Calculated properties

cubic Ti2C (titanium carbide) (Fd-3m), neutral carbon vacancy, 24-atom supercell, Ti-rich conditions by DFT-r2SCAN -> E_f 0.97 eV
orthorhombic Au2Ag7InSn2 intermetallic (Amm2), neutral silver vacancy (next to 8 Ag and 4 Au), pure-element reservoirs, 36-atom supercell by DFT-PBEsol -> E_f 0.99 eV
monoclinic Al3Ga2N3As2 (C2) by DFT-HSE06 -> volume per atom 14.7 A^3/atom
tetragonal MgPd5Te (magnesium palladium telluride) (P4/mmm), chlorine incorporated on the tellurium sublattice, 1 of 4 replaced by SOGGA -> DOS within ~0.4 eV of EF 0.414 states/eV per atom
cubic TaRhCoZn intermetallic (F-43m), (110) surface plane, 6.4 Å thick by DFT-r2SCAN -> DOS within ~0.2 eV of EF 0.607 states/eV per atom, spin polarization near the Fermi level -2.28 %, highest spin magnetic moment among all atomic sites 1.236 μ_B
trigonal CrTiHfN3 (chromium titanium hafnium nitride) (P3m1), (11-20) surface plane, 9.2 Å thick by DFT-HSE06 (remark: not the ground state; doubtful: the cells may be in different spin or electronic states, so their differences needn't come from the stated change) -> vacuum work function 3.07 eV
cubic LuPo (Fm-3m), zirconium incorporated on the lutetium sublattice, 1 of 16 replaced by DFT-r2SCAN -> a-axis lattice constant 6.203 Å, average nearest-neighbor distance at the 6-coordinate dopant site 3.098 Å, volume change per atom -0.448 %
monoclinic Hf3Pt2Se10 (hafnium platinum selenide) (C2/m) by rev-vdW-DF2 -> volume per atom 24.0 A^3/atom
hexagonal Mg3Ir2RhSn3 intermetallic (P-62m), neutral tin vacancy, 27-atom simulation cell by DFT-r2SCAN -> DOS within ~0.4 eV of EF 0.454 states/eV per atom
BaSi2 (P6/mmm), neutral S interstitial, 36-atom cell by DFT (LDA) -> DOS within ~0.4 eV of EF 0.535 states/eV per atom
CaSnS2 (P4/nmm), Pb substituting for Sn, 1 in 8 by mBJ -> calculated largest Eg near the Fermi energy 0.969 eV, calculated E_gap (HOMO-LUMO) 0.969 eV
low cristobalite (SiO2), (101) surface plane, 8.2 Å thick by DFT-HSE06 -> VBM depth below vacuum 9.70 eV; vs lab value: SiO2 (amorphous): ionisation energy 9.4 eV